Calculated properties

the gas-phase ion-pair formation e⁻ + TeH(hmds) → Te(hmds)⁺ + H⁻ + e⁻, hmds: bis(trimethylsilyl)amido by B2GP-PLYP-D3(BJ)//ωB97X-D3(BJ) (remark: not checked against measurements) → 0 K thermochemical threshold energy 9.11 eV
gas-phase ion-pair formation e⁻ + SbMe2(NEtMe) → SbMe(NEtMe)⁺ + CH3⁻ + e⁻ by r²SCAN-D4//ωB97X-D3(BJ) (remark: not checked against measurements) → 0 K thermochemical threshold energy 8.60 eV
dissociative attachment process e + MoCl5(NiPr2) → Cl + MoCl4(NiPr2)⁻ in the gas phase by r²SCAN-D4//ωB97X-D3(BJ) (remark: not checked against measurements) → 0 K thermochemical threshold energy -1.82 eV
the gas-phase ion-pair formation e⁻ + AlMe2(NC4H8) → AlMe(NC4H8)⁺ + CH3⁻ + e⁻, ligand: pyrrolidino by r²SCAN-D4//ωB97X-D3(BJ) (remark: not checked against measurements) → 0 K thermochemical threshold energy 9.67 eV
the gas-phase dissociative ionization e⁻ + Y(OH)(OEt)2 → Y(OEt)2 + OH⁺ + 2 e⁻ by PBE0-D3(BJ)//ωB97X-D3(BJ) (remark: not checked against measurements) → 0 K thermochemical threshold energy 17.99 eV
gas-phase ion-pair formation e⁻ + AlMe2(acac) → AlMe2⁺ + acac⁻ + e⁻, acac: acetylacetonato by CCSD(T)//ωB97X-D3(BJ) (remark: not checked against measurements) → 0 K thermochemical threshold energy 9.37 eV
gas-phase dissociative ionization e⁻ + HfCl(NMe2)2 → HfCl(NMe2) + NMe2⁺ (rearranged) + 2 e⁻ by B2GP-PLYP-D3(BJ)//ωB97X-D3(BJ) (remark: not checked against measurements; the spin-orbit correction may lower a closed shell slightly too much) → 0 K thermochemical threshold energy 9.67 eV
gas-phase dissociative ionization e⁻ + PMe2(OSiMe3) → PMe(OSiMe3)⁺ + CH3 + 2 e⁻ by CCSD(T)//ωB97X-D3(BJ) (remark: not checked against measurements) → 0 K thermochemical threshold energy 9.90 eV
gas-phase dissociative ionization e⁻ + SbCl3(NHMe2) → SbCl3 + HNMe2⁺ + 2 e⁻ by r²SCAN-D4//ωB97X-D3(BJ) (remark: not checked against measurements) → 0 K thermochemical threshold energy 8.57 eV
gas-phase dissociative ionization e⁻ + In(OH)(Me-amd)2 → In(Me-amd)2 + OH⁺ + 2 e⁻, Me-amd: N,N'-dimethylacetamidinato by B2GP-PLYP-D3(BJ)//ωB97X-D3(BJ) (remark: not checked against measurements) → 0 K thermochemical threshold energy 16.86 eV
gas-phase ion-pair formation e⁻ + BCpMe2 → BMe2⁺ + Cp⁻ + e⁻ by CCSD(T)//ωB97X-D3(BJ) (remark: not checked against measurements) → 0 K thermochemical threshold energy 7.96 eV